Simulation summary

compound, symmetry, case, theory, result
Ca3YAu4, "Im-3m, no. 229", Au-197 Moessbauer spectrometry, DFT-r2SCAN, quadrupole splitting (Au) -0.74 mm/s; field gradient Vzz (Au) -6.95 ×10²¹ V/m²; field gradient's asymmetry (Au) 0.00
MoNiIr2, "Pmmn, no. 59", Ir-193 Moessbauer spectrometry, DFT-r2SCAN, quadrupole splitting (Ir) -1.38 mm/s; field gradient Vzz (Ir) -8.51 ×10²¹ V/m²; field gradient's asymmetry (Ir) 0.56
Sc2AuGa2, "P4/mbm, no. 127", Au-197 Moessbauer spectrometry, DFT-r2SCAN, quadrupole splitting (Au) 0.67 mm/s; field gradient Vzz (Au) 6.34 ×10²¹ V/m²; field gradient's asymmetry (Au) 0.00
Y5Fe2Au, "I4/mcm, no. 140", Au-197 Moessbauer spectrometry, DFT-r2SCAN, quadrupole splitting (Au) -0.01 mm/s; field gradient Vzz (Au) -0.11 ×10²¹ V/m²; field gradient's asymmetry (Au) 0.00
Ba3ZnIr2O9, P63/mmc, 193Ir Mössbauer spectrum, DFT-r2SCAN, quadrupole splitting (Ir) 3.18 mm/s; field gradient Vzz (Ir) 20.6 ×10²¹ V/m²; field gradient's asymmetry (Ir) 0.02
Ca3La2Au2, "C2/m, no. 12", Au-197 Moessbauer spectrometry, DFT-r2SCAN, quadrupole splitting (Au) 2.31 mm/s; field gradient Vzz (Au) 19.7 ×10²¹ V/m²; field gradient's asymmetry (Au) 0.82
Sc6Cu5Au, "Cmmm, no. 65", Au-197 Moessbauer spectrometry, DFT-r2SCAN, quadrupole splitting (Au) -0.14 mm/s; field gradient Vzz (Au) -1.32 ×10²¹ V/m²; field gradient's asymmetry (Au) 0.41
Sc4Rh2Au, "R-3m, no. 166", Au-197 Moessbauer spectrometry, DFT-r2SCAN, quadrupole splitting (Au) -0.15 mm/s; field gradient Vzz (Au) -1.40 ×10²¹ V/m²; field gradient's asymmetry (Au) 0.00